Simulation summary

At the DFT (r2SCAN) level, a (2 2 1)-oriented Si2 Ta1 Ti2 surface (space group No. 127) shows a surface energy γ of 2.44 J/m2.
According to hybrid DFT (HSE06), Al1 O3 Rb3 (space group No. 12) has a theoretical E_gap of 4.29 eV.
At the DFT (r2SCAN) level, As3 Cu1 Sn2 (space group No. 9) shows a surface energy of the most stable facet and termination of 0.59 J/m2.
At the DFT (r2SCAN) level, La3Ni3Sn (space group Cmcm) shows a shear modulus of elasticity of 15 GPa and a Young's modulus of 41 GPa.